DFT results

Rh on Hf's site in monoclinic HfO2 in P21/c (charge 0, spin 1/2, about C1 symmetry, nucleus: Hf with 7 O at 2.04 to 2.25 Å, 3.85 Å from the atom with the most spin) was studied in DD-PBE0 on HSE06 geometries (remark: hardly checked against measurements for such a metal; the isotropic part lacks core polarization), where its isotropic ¹⁷⁷Hf hyperfine coupling a equals 5.28 MHz and its axial ¹⁷⁷Hf hyperfine coupling b (A∥ = a + 2b) equals 1.15 MHz.